Simulation summary

crystal	space group	system	functional	remark	result	measured
a free-standing (100) film of 6 cation layers cut from antipolar orthorhombic (Pbca) HfO2	-	indexed on a 10.0 × 5.2 × 5.0 Å cell, with 2 × (O replaced by 2 F) on each face per 26 Å² cell	HSE06 on r²SCAN+rVV10 geometries	not checked against measurements	E_surf (mean of both faces, relative to the crystal and free HF and H2O at 0 K) -0.96 J/m^2; energy measured from bulk monoclinic (P21/c) and reservoirs of free HF and H2O at 0 K -205.5 meV per cation; bulk energy of the parent phase with respect to monoclinic P21/c bulk 57.8 meV per cation; E_sub per substitution of 2 F for one O on the pristine slab, using HF and producing H2O (negative when energetically favoured) -2.391 eV; absolute vacuum-level difference between the two surfaces 0.00 eV; ionisation energy minus that of the adsorbate-free film (taken from the bulk valence band edge, mean of both sides) -0.06 eV	-
unsupported 12-cation-layer (110) slab cleaved from ferroelectric o-ZrO2 (Pca21)	-	polar c axis, bare surfaces	LDA on r²SCAN+rVV10 geometries	not checked against measurements	E_surf (mean of both faces) 1.73 J/m^2; relative energy ΔE referenced to monoclinic P21/c bulk 373.8 meV per cation; bulk energy of the parent phase with respect to monoclinic P21/c bulk 40.1 meV per cation; absolute vacuum-level difference between the two surfaces 0.01 eV	-
cubic NiAl intermetallic	Pm-3m	(301) facet, unreconstructed, vicinal to Al-terminated (100), second most stable step-edge termination (PBEsol, mid-range chemical potentials), lowest-coordinated atom 6-fold Al, excess of 0.5 Al atoms per period relative to bulk plus terraces	r²SCAN+rVV10 on rescaled PBEsol geometries	not checked against measurements; may include a rearrangement that the flat terrace's cell can't make	E_surf (chemical potentials midway between the pure elements' limits) 2.64 J/m^2	-
(331) cubic Al surface	Fm-3m	unreconstructed (111) vicinal	r²SCAN+rVV10 on rescaled PBEsol geometries	not checked against measurements	E_surf 1.25 J/m^2	Al (Fm-3m): mean surface energy 0.98 J/m² (solid-vapor surface)
isolated slab with 5 metal-atom layers built from bulk antipolar Pbca Hf0.5Zr0.5O2 in the (010) orientation	-	indexed with a = 10.0 Å, b = 5.2 Å, c = 5.1 Å, alternating Hf/Zr layers, no adsorbates	LDA on r²SCAN+rVV10 geometries	not checked against measurements	E_surf (mean of both faces) 1.93 J/m^2; relative energy ΔE referenced to monoclinic P21/c bulk 637.9 meV per cation; bulk energy of the parent phase with respect to monoclinic P21/c bulk 26.8 meV per cation; absolute vacuum-level difference between the two surfaces 0.80 eV	-
a free-standing (0001) film of 6 cation layers cut from wurtzite (P63mc) AlN	-	2×2 cell, with 3 × (Cl⁻ added on the positive face and H⁺ added on the negative face) per 33 Å² cell	HSE06 on r²SCAN+rVV10 geometries	not checked against measurements	E_surf (mean of both faces, relative to the crystal and free HCl at 0 K) 0.10 J/m^2; E_rel (refs. bulk P63mc WZ and free HCl, 0 K) 16.7 meV per cation	-
a free-standing (110) film of 18 cation layers cut from anatase (I41/amd) TiO2	-	bare	r²SCAN on r²SCAN+rVV10 geometries	not checked against measurements	E_surf (mean of both faces) 1.33 J/m^2; absolute vacuum-level difference between the two surfaces 0.00 eV	-
orthorhombic platinum silicide (PtSi)	Pnma	(111) facet, outer planes as cut: Pt/Pt/Si/Pt at depths of 0.0/0.3/1.1/1.4 Å, axes: 5.7 × 3.6 × 6.0 Å	optB88-vdW//rev-vdW-DF2	not checked against measurements	E_surf (at mid-range chemical potentials) 1.37 J/m^2	-